Simulation summary

* monoclinic O₂Zr, vacancy-Ti pair (VO–TiZr), charge +1, spin 1/2, on the O site with 3 Zr at a mean 2.09 Å, about C1 symmetry, nucleus: Zr with 6 O at 2.00 to 2.25 Å, 3.59 Å from the atom with the most spin: r²SCAN on HSE06 geometries (remark: hardly checked against measurements for such a metal; the isotropic part is numerically unsure by about 3 MHz; the isotropic part lacks core polarization; in a test radical the isotropic part was over 25% off the all-electron value) isotropic ⁹¹Zr hyperfine coupling a 6.07 MHz
* ordered Hf₀.₅Zr₀.₅O₂ in No. 7, vacancy-W pair (VO–WHf), polar orthorhombic phase, Hf and Zr in alternate (001) planes, charge +1, spin 1/2, on the O site with 2 Hf and 2 Zr at a mean 2.19 Å, about C1 symmetry, nucleus: Zr with 6 O at 2.06 to 2.23 Å, 3.41 Å from the atom with the most spin: PBEsol on HSE06 geometries (remark: hardly checked against measurements for such a metal; the isotropic part is numerically unsure by about 3 MHz; the isotropic part lacks core polarization) isotropic ⁹¹Zr hyperfine coupling a 7.17 MHz